* trigonal C₂SiTa in P3m1, #156, Ga substituting for Si (Ga_{Si}) (site 3 of 3), 1 out of 9: AM05 density of states within about 0.4 eV of the Fermi energy 0.304 states/eV per atom
* PtS₂, 2D sheet: PBE ionization energy 6.38 eV
* triclinic GeO₈Si₂Sn in P1, #1: PBE average distance between Sn and its 4 nearest neighbours 1.952 angstrom
* cubic LiPd₂Sb in Fm3̄m, #225, neutral Li on the Pd site (Li_{Pd}), calculated in a cell of 32 atoms: PBE density of states within about 0.4 eV of the Fermi energy 0.426 states/eV per atom